NH adlayer on the Co/Si-terminated CoSi(100) surface, in-plane cell area 1.17 nm²
functional: RPBE//rev-vdW-DF2
remark: not checked against measurements; the surface itself rearranges
integral formation energy per adsorbate at 17.9 nm⁻², NH₃(g)/H₂(g) references: 1.17 eV
integral formation energy per adsorbate at 20.5 nm⁻², NH₃(g)/H₂(g) references: 1.28 eV

an adlayer of OH on Mo/Si-terminated tetragonal MoSi2(110), 1.25 nm² cell
functional: RPBE//rev-vdW-DF2
remark: not checked against measurements; at best metastable in rev-vdW-DF2
integral formation energy per adsorbate at 8.0 nm⁻², H₂O(g)/H₂(g) references: -0.27 eV
integral formation energy per adsorbate at 11.2 nm⁻², H₂O(g)/H₂(g) references: -0.22 eV
integral formation energy per adsorbate at 12.8 nm⁻², H₂O(g)/H₂(g) references: -0.16 eV
integral formation energy per adsorbate at 13.6 nm⁻², H₂O(g)/H₂(g) references: -0.08 eV
integral formation energy per adsorbate at 16.8 nm⁻², H₂O(g)/H₂(g) references: 0.24 eV

adlayer of acac on Ni/Si-terminated NiSi(010) (axes b < a < c), 1.16 nm² cell, acac: acetylacetonate
functional: optB88-vdW//rev-vdW-DF2
remark: not checked against measurements
coverage-dependent average formation energy per adsorbate, θ = 0.9 nm⁻², relative to CH₄, H₂O and H₂ in the gas phase: 2.39 eV
coverage-dependent average formation energy per adsorbate, θ = 1.7 nm⁻², relative to CH₄, H₂O and H₂ in the gas phase: 2.49 eV
coverage-dependent average formation energy per adsorbate, θ = 2.6 nm⁻², relative to CH₄, H₂O and H₂ in the gas phase: 3.07 eV
coverage-dependent average formation energy per adsorbate, θ = 3.5 nm⁻², relative to CH₄, H₂O and H₂ in the gas phase: 3.64 eV
coverage-dependent average formation energy per adsorbate, θ = 4.3 nm⁻², relative to CH₄, H₂O and H₂ in the gas phase: 4.01 eV

Ru adatoms on Ru(101̄1), in-plane cell area 0.93 nm²
functional: RPBE//rev-vdW-DF2
remark: not checked against measurements; lies above a mixture of thinner and denser layers in rev-vdW-DF2
average formation energy per adsorbate with respect to solid Ru, 4.3 adsorbates/nm²: 0.51 eV
average formation energy per adsorbate with respect to solid Ru, 7.6 adsorbates/nm²: 0.44 eV
average formation energy per adsorbate with respect to solid Ru, 9.7 adsorbates/nm²: 0.26 eV
average formation energy per adsorbate with respect to solid Ru, 11.9 adsorbates/nm²: 0.16 eV

Si-terminated ZrSi₂(021) surface with an adsorbed CH₃O layer (lattice constants c < a < b), in-plane cell area 0.92 nm²
functional: rev-vdW-DF2
remark: not checked against measurements; the surface itself rearranges; lies above a mixture of thinner and denser layers in rev-vdW-DF2
coverage-dependent average formation energy per adsorbate, θ = 4.4 nm⁻², relative to CH₄, H₂O and H₂ in the gas phase: -0.21 eV

an adlayer of atomic P on Rh(211), 1.07 nm² cell
functional: r2SCAN+rVV10//rev-vdW-DF2
remark: the slab's lower magnetic state isn't used
integral formation energy per adsorbate at 0.9 nm⁻², PH₃(g)/H₂(g) references: -3.16 eV
integral formation energy per adsorbate at 3.7 nm⁻², PH₃(g)/H₂(g) references: -2.97 eV
integral formation energy per adsorbate at 5.6 nm⁻², PH₃(g)/H₂(g) references: -2.75 eV
integral formation energy per adsorbate at 7.5 nm⁻², PH₃(g)/H₂(g) references: -2.49 eV
integral formation energy per adsorbate at 9.4 nm⁻², PH₃(g)/H₂(g) references: -2.19 eV
integral formation energy per adsorbate at 11.2 nm⁻², PH₃(g)/H₂(g) references: -1.91 eV

RuAl(100)-Al surface carrying an atomic I adlayer, in-plane cell area 1.07 nm²
functional: RPBE//rev-vdW-DF2
remark: not checked against measurements
E_form per adsorbate (mean, 0.9 nm⁻², I2(g) reference): -1.76 eV
E_form per adsorbate (mean, 1.9 nm⁻², I2(g) reference): -1.71 eV
E_form per adsorbate (mean, 2.8 nm⁻², I2(g) reference): -1.68 eV
E_form per adsorbate (mean, 3.7 nm⁻², I2(g) reference): -1.64 eV
E_form per adsorbate (mean, 4.7 nm⁻², I2(g) reference): -1.53 eV
E_form per adsorbate (mean, 5.6 nm⁻², I2(g) reference): -1.42 eV

adlayer of Cp on Al-terminated γ-TiAl(110), in-plane cell area 1.83 nm²
functional: RPBE//rev-vdW-DF2
remark: not checked against measurements
integral formation energy per adsorbate at 3.8 nm⁻², CH₄(g)/H₂(g) references: 7.09 eV
integral formation energy per adsorbate at 4.4 nm⁻², CH₄(g)/H₂(g) references: 7.17 eV

NH-covered Mo(321), in-plane cell area 1.11 nm²
functional: RPBE//rev-vdW-DF2
integral formation energy per adsorbate at 12.6 nm⁻², NH₃(g)/H₂(g) references: -0.50 eV
integral formation energy per adsorbate at 14.4 nm⁻², NH₃(g)/H₂(g) references: -0.45 eV
integral formation energy per adsorbate at 16.2 nm⁻², NH₃(g)/H₂(g) references: -0.39 eV

atomic hydrogen adsorbed as a layer on Co/Si-terminated CoSi₂(110), in-plane cell area 1.21 nm²
functional: optB88-vdW//rev-vdW-DF2
remark: not checked against measurements; the surface itself rearranges; at best metastable in rev-vdW-DF2
E_form per adsorbate (mean, 23.9 nm⁻², H₂(g) reference): 0.04 eV

SiF adlayer on the Si/Ti-terminated C54-TiSi₂(131) surface (a < b < c), in-plane cell area 1.11 nm²
functional: rev-vdW-DF2
remark: not checked against measurements
coverage-dependent average formation energy per adsorbate, θ = 14.5 nm⁻², relative to HF, SiH₄ and H₂ in the gas phase: -1.15 eV
coverage-dependent average formation energy per adsorbate, θ = 16.3 nm⁻², relative to HF, SiH₄ and H₂ in the gas phase: -0.92 eV

an adlayer of HfCp on Si-terminated HfSi(210) (axes b < c < a), 1.07 nm² cell
functional: RPBE//rev-vdW-DF2
remark: not checked against measurements; lies above a mixture of thinner and denser layers in rev-vdW-DF2
E_form per adsorbate (mean, 1.9 nm⁻², reference states Hf(s), CH₄(g), H₂(g)): 5.84 eV